DFT results

With DFT (r2SCAN), we obtain for a two-dimensional structure of Pt3S2Te2Se2 a length of lattice vector a of 3.726 Å, a cell parameter along the b axis of 19.29 Å, an average nearest-neighbor distance of 2.475 Å, a distance between the outermost atomic planes of 3.301 Å, a shortest Pt–neighbor distance in the first coordination shell of 2.385 Å and a maximum first-shell Pt–neighbour separation r_max of 2.687 Å.

Calculations on GaBa2O3Br (P4/nmm) (pressurized to 6 GPa) with hybrid DFT (HSE06) yield a length of lattice vector a of 3.968 Å, a c lattice constant of 15.31 Å, a theoretical density of 6.509 g/cm3, an average nearest-neighbor distance of 2.306 Å, a shortest Ba–neighbor distance in the first coordination shell of 2.607 Å and a maximum first-shell Ba–neighbour separation r_max of 2.820 Å.

Calculations on In2PAs (Pm) (+2.4% biaxial strain in the (001) plane) with DFT (r2SCAN) yield a length of lattice vector a of 7.531 Å, a cell parameter along the b axis of 4.351 Å, a c lattice constant of 10.25 Å, a theoretical density of 4.975 g/cm3, an average nearest-neighbor distance of 2.595 Å and a shortest P–neighbor distance in the first coordination shell of 2.567 Å.

Calculations on ZnPbMg2Te4 (Pm) (+0.5% axial strain in the [100] direction) with DFT (r2SCAN) yield a length of lattice vector a of 7.652 Å, a cell parameter along the b axis of 4.525 Å, a c lattice constant of 8.709 Å, a theoretical density of 5.051 g/cm3, an average nearest-neighbor distance of 2.755 Å and a shortest Mg–neighbor distance in the first coordination shell of 2.784 Å.